PBEsol run on tetragonal Ba₄CoCuHg₂O₈ [I4/mmm, No. 139] finished: density of states within about 0.4 eV of the Fermi level = 0.383 states/eV per atom, spin polarisation near the Fermi level = -62.01 %, largest spin moment on one atom = 1.560 μB, energy of mixing from HgBa2CuO4 and HgBa2CoO4 in the P4/mmm structure = 12.46 meV/atom
r2SCAN+D3(BJ) run on monoclinic Pt₃SSe₄Te [Cm, No. 8] finished: density of states within about 0.4 eV of the Fermi level = 0.202 states/eV per atom
PBE run on triclinic Al₅Mo [P1̄, No. 2] finished: density of states within about 0.4 eV of the Fermi level = 0.252 states/eV per atom
r2SCAN run on monoclinic ordered Ta₀.₅Nb₀.₅P [Cm, No. 8], neutral P-site vacancy (site 6 of 6), 36-atom supercell finished: density of states within about 0.4 eV of the Fermi level = 0.284 states/eV per atom
PBEsol run on BaAl4 [I4/mmm], Si substituting for Al (4-fold site), 5% Si finished: density of states within about 0.4 eV of the Fermi level = 0.295 states/eV per atom
rSCAN run on rock-salt LaAs [Fm-3m] finished: density of states within about 0.4 eV of the Fermi level = 0.090 states/eV per atom
PBEsol run on tetragonal CSi₃ [P4̄m2, No. 115], substitutional Ga on the Si site (next to 2 C), 1-in-24 doping, with +1.2% equibiaxial strain parallel to (001) finished: density of states within about 0.4 eV of the Fermi level = 0.177 states/eV per atom
BLYP run on ZrW2N3 [Cmc21] finished: density of states within about 0.4 eV of the Fermi level = 0.289 states/eV per atom
r2SCAN run on hexagonal ordered Ta₀.₈Nb₀.₂N [P6̄m2, No. 187], neutral Nb on the Ta site (site 2 of 2), 40-atom supercell (remark: doubtful: the average over energy may be far from the value at the Fermi level itself, and can even change the other way) finished: density of states within about 0.4 eV of the Fermi level = 0.049 states/eV per atom
SCAN run on β-AlNi finished: density of states within about 0.4 eV of the Fermi level = 0.428 states/eV per atom
r2SCAN run on tetragonal AlCuTi₂ [P4/mmm, No. 123], neutral B at an interstitial site, 32-atom supercell finished: density of states within about 0.4 eV of the Fermi level = 0.617 states/eV per atom, spin polarisation near the Fermi level = 6.53 %, net spin moment of the cell = 11.42 μB, largest spin moment on one atom = 0.619 μB
WC run on epsilon-Ti2N [P42/mnm] finished: density of states within about 0.4 eV of the Fermi level = 0.522 states/eV per atom